DFT results

At the DFT-r2SCAN level, the (107) surface of Cu6Ag in Immm shows a workfunction of 4.46 eV.